Within HSE06-D3(BJ)//r2SCAN+rVV10, the reaction O-AlMe2* + iPrOH → O-AlMe(OiPr)* + CH4 (co-reactant's ligand exchange; following O-H* + AlMe3 → O-AlMe2* + CH4; the grafted Al is bonded to one O and one OH of the surface) on α-cristobalite SiO2(101) surface with 4.9 single silanol groups/nm² (periodic cell with a 1.63 nm² cross section) (remark: r2SCAN+rVV10 missed its lab check on barriers) is found to have an activation barrier (from the adsorbed state) of 0.94 eV, a transition-state energy (relative to the separated reactants) of -0.16 eV and a reverse barrier (from the adsorbed products) of 1.18 eV.